Simulation summary

Experiment gives In (I4/mmm) a band gap of 0 eV (a metal, no gap).
Q: What does vdW-DF-cx give for hcp In in P6_3/mmc, hexagonal?
A: The calculated band gap is 0.0 eV.

Q: What does BLYP give for Co2NiSn4 in R-3m (on the lattice of Co2AgSn4)?
A: The density of states within about 0.2 eV of the Fermi level is 0.900 states/eV per atom.